Simulation summary

Within HSE06+D3, NaTlSe (space group No. 62) is found to have an energy of formation of -0.80 eV per atom.
Within r2SCAN+rVV10, Bi2CrS4Cl (space group C2/m) is found to have a density of 6.00 g/cm³, an energy above competing phases of 7 meV/atom and a cohesive energy of 3.59 eV/atom.
Within r²SCAN, Sb₂SiO₅ (space group No. 15) is found to have an energy of formation of -1.98 eV per atom.
Within r2SCAN+rVV10, chalcopyrite-type CuPN₂ is found to have a volume of 9.5 Å³ per atom.
Within PBEsol, CaAlSiH (space group No. 129) is found to have a density of 2.48 g/cm³ and a states at Fermi level of 0.12 per eV per atom.
Within HSE06, SrZnPF (space group No. 129) is found to have an energy of formation of -2.03 eV per atom.
KZn2ScTe4 (space group P-3m1) was studied in r²SCAN, where its energy of formation equals -0.99 eV per atom.
LiSc₂Be₈P₈ (space group No. 12) was studied in r²SCAN, where its theoretical band gap equals 0.00 eV.